First-principles data

[DFT (PBEsol)] ordered AlP0.5As0.25Sb0.25 (Cm): aggregate compressional wave velocity V_P = 6.125 km/s, polycrystalline transverse sound velocity = 3.427 km/s, Debye temperature derived from elastic moduli = 399.2 K
[PBE+D3(BJ)] ScB5N6 (R32), at 1.5 GPa: lattice parameter a = 4.618 Å, unit-cell parameter c = 17.83 Å, D_calc = 2.769 g/cm³, average nearest-neighbor distance = 1.506 Å, minimum distance from N to its nearest neighbors = 1.381 Å, d_max from N to its first coordination shell = 1.541 Å
[DFT (PBEsol)] ZnAg3Mg2 (R-3m): DOS near E_F (about ±0.2 eV) = 0.360 states/eV per atom
[DFT (PBEsol)] InBNP (P3m1): formation energy from the elements = -0.20 eV atom⁻¹
[PW91] ZrTe2 (zirconium ditelluride) (P-3m1), under biaxial strain of +2% in the (0001) plane: DOS near E_F (about ±0.2 eV) = 0.308 states/eV per atom, mean Fermi speed = 4.735 10⁵ m/s
[DFT (PBEsol)] ordered IrGe0.5Si0.5 (Pmn21): average volume per atom = 14.7 Å³ per atom
[PET-OMat-S (machine-learned potential)] ordered PbZr0.5Ti0.5O3 (I4/m), under biaxial strain of -1% in the (110) plane: average volume per atom = 13.3 Å³ per atom
[DFT (LDA)] GePb3C3Sn (Pmm2) (remark: doubtful: it includes the strain energy of another functional's geometry): formation energy from the elements = 1.15 eV atom⁻¹
[MACE-MPA-0 (machine-learned potential)] SnTiBa2O6 (Pmm2), under biaxial strain of -1.5% in the (001) plane: average volume per atom = 13.8 Å³ per atom
[DFT (LDA)] MgV2O6 (magnesium metavanadate) (C2/m): hole conductivity effective mass (directional harmonic mean) = 3.318 m_0
[r²SCAN+D3(BJ)] ordered AlTe0.5Se0.375S0.125 (P3m1), under biaxial strain of -2.4% in the (0001) plane: lattice strain Δd/d_0 of the (0001) planes = 1.331 %
[DFT (PBE)] Cu2BaPCl (I4mm): D_calc = 4.434 g/cm³, average nearest-neighbor distance = 2.634 Å, lattice parameter a = 4.120 Å, unit-cell parameter c = 14.60 Å, ⟨d⟩ from the Cl site to its 9 NNs = 3.457 Å